DFT results

gaseous Sb(SiMe3)2, name: bis(trimethylsilyl)antimony by ωB97M-V//ωB97X-D3(BJ) -> Sb 5p AO contribution to the excess-electron MO (optimized anion) 87 %, Si 3p AO contribution to the excess-electron MO (optimized anion) 5 %, RMS orbital radius of the additional electron in the relaxed negative ion 2.0 Å
gaseous SbI2, name: antimony diiodide by ωB97M-V//ωB97X-D3(BJ) (remark: a ground state's spin is unsure) -> Sb 5p AO contribution to the excess-electron MO (optimized anion) 75 %, I 5p AO contribution to the excess-electron MO (optimized anion) 24 %, RMS orbital radius of the additional electron in the relaxed negative ion 2.2 Å
gaseous SbCl2(SMe), name: dichloro(methanethiolato)antimony by ωB97M-V//ωB97X-D3(BJ) -> Sb 5p AO contribution to the excess-electron MO (optimized anion) 73 %, S 3p AO contribution to the excess-electron MO (optimized anion) 14 %, Cl 3p AO contribution to the excess-electron MO (optimized anion) 11 %, RMS orbital radius of the additional electron in the relaxed negative ion 2.0 Å
gaseous SbH2Ph, name: dihydrido(phenyl)antimony by ωB97M-V//ωB97X-D3(BJ) (remark: the ion is at best metastable) -> Sb 5p AO contribution to the excess-electron MO (optimized anion) 49 %, H 1s AO contribution to the excess-electron MO (optimized anion) 19 %, C 2p AO contribution to the excess-electron MO (optimized anion) 16 %, C 2s AO contribution to the excess-electron MO (optimized anion) 5 %, weight of the relaxed anion's excess-electron orbital outside the span of the occupied free-atom shells 7 %, RMS orbital radius of the additional electron in the relaxed negative ion 2.4 Å